Computed values

tetragonal PbB2S4 (No. 97), on the lattice of PbB2Se4 / TASK / directionally averaged hole effective mass (harmonic mean) 0.620 m₀